Calculated properties

Crystal	Symmetry	Theory	Remark	Density [g/cm³]
tetragonal IrRu	I41/amd, tetragonal	DFT-r2SCAN	doubtful: two programs disagree under PBEsol	17.58